Ti2NbN3 in Immm, -3% biaxial strain in the (010) plane / LAK / density of states within about 0.2 eV of the Fermi level: 0.401 states/eV per atom
HfNb2Cr2N5 in Imm2 / HSE06 hybrid DFT / density of states within about 0.2 eV of the Fermi level: 0.290 states/eV per atom / spin polarisation near the Fermi level: -15.84 % / largest spin moment on one atom: 2.758 μB
CaBi2NbO6 in R3 / DFT-LDA / density of states within about 0.2 eV of the Fermi level: 0.224 states/eV per atom
hexagonal V4C2InSn in P-6m2 / r2SCAN meta-GGA (remark: doubtful: the average over energy may be far from the value at the Fermi level itself, and can even change the other way) / density of states within about 0.2 eV of the Fermi level: 0.728 states/eV per atom
trigonal Ti3SeTe5 in P3m1 / mBEEF / density of states within about 0.2 eV of the Fermi level: 0.418 states/eV per atom
Zr4GaCdC2 in P-6m2 / DFT (PBEsol) / density of states within about 0.2 eV of the Fermi level: 0.569 states/eV per atom
orthorhombic FeCrH in Pmma, +0.75% biaxial strain in the (100) plane / DFT (PBEsol) / density of states within about 0.2 eV of the Fermi level: 0.775 states/eV per atom / energy relative to the unstrained cell: 1.570 meV/atom / mean in-plane stress, positive in tension: 4.393 GPa
tetragonal RhZrHf4 in P4/mmm, +1% uniaxial strain along [001] / MS2 / density of states within about 0.2 eV of the Fermi level: 1.002 states/eV per atom
Bi3S4 in C2/m / vdW-DF-cx / density of states within about 0.2 eV of the Fermi level: 0.293 states/eV per atom
Hf2ZrCo3 in P4/mmm / DFT (PBEsol) / density of states within about 0.2 eV of the Fermi level: 1.078 states/eV per atom / spin polarisation near the Fermi level: -15.02 % / largest spin moment on one atom: 0.550 μB / magnetocrystalline anisotropy (positive for an easy axis): -0.020 meV/atom / magnetocrystalline anisotropy per volume (positive for an easy axis): -0.214 MJ/m³ / orbital moment of the most magnetic element: 0.032 μB
Nb2Cu in I4/mcm / DFT-LDA / density of states within about 0.2 eV of the Fermi level: 0.888 states/eV per atom
monoclinic ZnSn2PbS4 in P2/m, on the lattice of PbSn2ZnSe4 / DFT (PBEsol) / density of states within about 0.2 eV of the Fermi level: 0.042 states/eV per atom